{"formula": "rocksalt NSc", "case": "+1.5% (001) biaxial strain", "expt.": "unstrained NSc (Fm-3m): band gap = 0.9 eV", "xc": "PBEsol", "calculated band gap [eV]": 0.00}